DFT results

[DFT-r2SCAN] triclinic Si2O(PO4)2 (P-1): static relative permittivity = 6.5